First-principles data

r2SCAN gives RbGaS₂ (#15) a bulk modulus B0 of 32 GPa.
PBEsol gives Nd₃Th₄N₇ (#146) a bulk modulus B0 of 172 GPa.